Cr3Pt [Pm-3n], (110) surface, ending in Cr over Cr and Pt and, on the other side, ending in Cr over Pt by DFT (r2SCAN) → averaged surface energy E_surf 2.12 J/m², mean tensile surface stress averaged over in-plane directions -0.7 N/m
BaMg2Ti2O7 [Imm2], (010) surface, ending in BaO over TiO2 and, on the other side, ending in TiO2 over O by DFT (r2SCAN) → averaged surface energy E_surf 1.29 J/m², offset of occupied surface levels above the VB edge 0.94 eV, mean tensile surface stress averaged over in-plane directions 1.9 N/m
tetragonal Be2GeSiN4 (1 1 0) surface [I-4], BeSiN2-terminated, with BeGeN2 beneath and, on the other side, BeGeN2-terminated, with BeSiN2 beneath by DFT (r2SCAN) → averaged surface energy E_surf 2.51 J/m², offset of occupied surface levels above the VB edge 0.58 eV, bulk CBM minus lowest unoccupied surface-state energy 0.95 eV, mean tensile surface stress averaged over in-plane directions -0.5 N/m
trigonal Ba2Mg12Sn7 (11-20) surface [P-3], Mg-terminated, with Sn beneath and, on the other side, Sn-terminated, with Mg beneath by DFT (r2SCAN) → averaged surface energy E_surf 0.76 J/m², mean tensile surface stress averaged over in-plane directions 0.7 N/m
orthorhombic BaP10 (0 1 1) surface [Cmc2_1], terminated by half a layer of P, with 2 P and 2 P beneath and, on the other side, terminated by half a layer of P, with P beneath by DFT (r2SCAN) → averaged surface energy E_surf 0.42 J/m², mean tensile surface stress averaged over in-plane directions 0.2 N/m
Ca2Mg2In2N [I41/amd], (001) surface, ending in Mg over In and, on the other side, ending in Ca2N over Mg by DFT (r2SCAN) → averaged surface energy E_surf 1.00 J/m², mean tensile surface stress averaged over in-plane directions 1.2 N/m
tetragonal Ba3Lu2O7 (1 0 5) surface [I4/mmm], BaLu2O2-terminated, with Ba beneath and, on the other side, Ba-terminated, with 5 O beneath by DFT (r2SCAN) → averaged surface energy E_surf 0.78 J/m², mean tensile surface stress averaged over in-plane directions 0.1 N/m
tetragonal Sr2Ir4InSb3 (1 0 1) surface [P-4m2], IrSb-terminated, with IrSb and IrSb beneath and, on the other side, terminated by 2 Sr, with IrIn beneath by DFT (r2SCAN) → averaged surface energy E_surf 1.00 J/m², mean tensile surface stress averaged over in-plane directions 1.2 N/m
Ba3Ta4O12 [Im-3m], (310) surface, ending in O (out of 4 O) over BaTa2O2 and, on the other side, ending in 3 O (out of 4 O) over Ba2Ta2O2 by DFT (r2SCAN) → averaged surface energy E_surf 1.29 J/m², mean tensile surface stress averaged over in-plane directions 1.5 N/m
huntite-type SmFe3(BO3)4 (11-23) surface, terminated by O (out of BO), with half a layer of B, Sm, half a layer of O, O, O, half a layer of Fe, BO, 2 O, half a layer of O and Fe beneath and, on the other side, terminated by half a layer of O, with half a layer of Fe, B, 2 O, half a layer of O, O, half a layer of B, Fe, 2 O, 2 O, B (out of BO) and 2 Fe beneath by r2SCAN+U → averaged surface energy E_surf 1.03 J/m², offset of occupied surface levels above the VB edge 0.61 eV, bulk CBM minus lowest unoccupied surface-state energy 0.48 eV, mean tensile surface stress averaged over in-plane directions 1.0 N/m
orthorhombic Lu3Cu4Si4 (0 0 1) surface [Immm], terminated by half a layer of Lu, with 2 Cu beneath and, on the other side, terminated by half a layer of Lu, with LuSi2 beneath by DFT (r2SCAN) → averaged surface energy E_surf 1.74 J/m², mean tensile surface stress averaged over in-plane directions 1.0 N/m
U2RhIn8 [P4/mmm], (001) surface, ending in 2 In over UIn and, on the other side, ending in UIn over 2 In by DFT (r2SCAN) → averaged surface energy E_surf 1.01 J/m², mean tensile surface stress averaged over in-plane directions 1.1 N/m